{"formula": "SrMg3SnN4", "sg": "Cm, no. 8", "xc": "DFT (PBEsol)", "remark": "doubtful", "average high-frequency dielectric constant": 6.567, "isotropically averaged refractive index n(λ → ∞)": 2.563}